Computed values

LaYRh6Ga4 in P6/mmm, No. 191
functional: PET-OMat-S (machine-learned potential)
atomic volume: 17.6 Å³/atom

AuAg3In3Ga in Amm2, -1% biaxial strain in the (010) plane
functional: PBE
atomic volume: 20.4 Å³/atom